DFT results

With rev-vdW-DF2, we obtain for the loss of one H atom from adsorbed RuH(PF3)2 to the Ru(0001) surface, leaving Ru(PF3)2* and H* a Ru-H distance in the transition state (breaking bond) of 2.56 Å, a magnitude of the transition state's imaginary frequency (rigid slab) of 390 cm-1, a net Bader charge on the adsorbate in the transition state of -0.39 e and a zero-point correction to the forward barrier of 0.00 eV.
With rev-vdW-DF2, we obtain for cleavage of hydrogen from surface-bound RuH2(PF3), with RuH(PF3) and H both staying adsorbed, on RuAl(100) terminated by aluminum a Ru-H distance in the transition state (breaking bond) of 2.64 Å, a magnitude of the transition state's imaginary frequency (rigid slab) of 273 cm-1, a net Bader charge on the adsorbate in the transition state of -1.99 e and a zero-point correction to the forward barrier of -0.10 eV.
With rev-vdW-DF2, we obtain for the reaction RuH* + H* → Ru* + H2* on Ru/Si-terminated CsCl-type RuSi(110) (remark: a lower path, on which other bonds change too, may exist) a Ru-H distance in the transition state (breaking bond) of 2.77 Å, a H-H distance in the transition state (forming bond) of 0.89 Å, a magnitude of the transition state's imaginary frequency (rigid slab) of 66 cm-1, a net Bader charge on the adsorbate in the transition state of -0.45 e and a zero-point correction to the forward barrier of 0.03 eV.